First-principles data

Formula, Space group, Theory, Formation energy [eV/atom]
PtC4N2H16Cl6, Immm, r2SCAN+rVV10, -0.5
orthorhombic K₂LiBi, Cmcm, r2SCAN+rVV10, -0.5
orthorhombic CsK₂CuO₂, Pnnm, r2SCAN, -1.2
rhombohedral Na₄LiPa₃S₈, R-3m, r2SCAN, -1.7
monoclinic Ag₃PoF₇, Cm, r2SCAN, -1.7
tetragonal Sc₄CoPt₃, I4/mmm, r2SCAN, -1.1
NiRh4Zn, C2/m, r2SCAN, -0.1
rhombohedral Pt₂Sn₅, R-3m, r2SCAN, -0.3
monoclinic Rb₂Ce₂NpS₆, C2/m, r2SCAN+rVV10, -2.0
orthorhombic Mg₆Pt₅Au, Cmmm, r2SCAN, -0.9
hexagonal Ca₂Pt₆Si₃, P-62m, r2SCAN, -0.9
tetragonal Ti₈Ru₃Pd, P4/mmm, r2SCAN, -0.5
KSr2AtO6, R-3, r2SCAN, -1.8
orthorhombic Sr₂AuF₆, Cmce, r2SCAN, -3.2
cubic Sr₃Rh₄Bi₄, I-43m, r2SCAN+rVV10, -0.5
orthorhombic LiHF, Fmmm, r2SCAN+rVV10, -2.1